Calculated properties

crystal, symmetry, system, method, remark, ΔEf [eV]
rhombohedral Mg2Cd3S5, #160, "neutral S vacancy (VS) (site 4 of 5), 30-atom supercell, referenced to the pure elements", r²SCAN+rVV10, -, 3.44
Au4In7Bi, P-43m, "neutral In vacancy (site 3 of 3), 24-atom cell, from the pure elements", DFT-HSE06, doubtful: it includes the strain energy of another functional's geometry, 1.11